With scalar-relativistic Hartree-Fock, we obtain for an isolated pair of neutral O and Re atoms (lowest electronic state found, relative to the separate atoms) (remark: not checked against measurements; lacks spin-orbit coupling, which matters here) an E_int at R = 1.4 Å of 2.886 eV and an E_int at R = 1.5 Å of 0.307 eV.

With scalar-relativistic CCSD(T), we obtain for an isolated pair of neutral Cu and Pt atoms (lowest electronic state found, relative to the separate atoms) (remark: not checked against measurements) an E_int at R = 0.9 Å of 267.2 eV.

Calculations on an isolated pair of neutral Se and Os atoms (lowest electronic state found, relative to the separate atoms) with scalar-relativistic PBE0 (remark: not checked against measurements) yield an E_int at R = 0.35 Å of 8831.8 eV, an E_int at R = 0.4 Å of 6041.3 eV, an E_int at R = 0.45 Å of 4262.1 eV, an E_int at R = 0.5 Å of 3050.8 eV, an E_int at R = 0.6 Å of 1592.9 eV and an E_int at R = 0.7 Å of 888.0 eV.

With scalar-relativistic LDA, we obtain for an isolated system of one neutral selenium atom and one neutral tin atom (ΔE = E_pair − ΣE_atom, lowest electronic state identified) (remark: not checked against measurements) an E_int at R = 1.3 Å of 48.03 eV, an E_int at R = 1.4 Å of 29.91 eV, an E_int at R = 1.5 Å of 17.66 eV, an E_int at R = 1.6 Å of 9.309 eV, an E_int at R = 1.8 Å of -0.174 eV and an E_int at R = 2 Å of -4.231 eV.